holmium copper aluminum silicide Ho$_{3}$Cu$_{3}$AlSi$_{2}$ [#36], (011) surface plane by DFT (r2SCAN) -> surface energy 1.3 J/m²
indium vanadium oxide InV$_{2}$O$_{5}$ [#63], (023) surface plane by DFT (r2SCAN) -> surface energy 0.8 J/m²